First-principles data

We ran DFT-r2SCAN on ScTaW2C4 in R-3m and found that its net magnetization is 0.00 Bohr magnetons per atom.
We ran DFT-r2SCAN on CeThO4 in I41/amd, tetragonal and found that its net magnetization is 0.00 Bohr magnetons per atom.
When CrB-type ThRh is calculated with DFT-r2SCAN, the net magnetization is 0.00 Bohr magnetons per atom.
When Cs4Li4Cu2Ga2Se5S3 in P2, monoclinic is calculated with DFT-r2SCAN, the net magnetization is 0.00 Bohr magnetons per atom.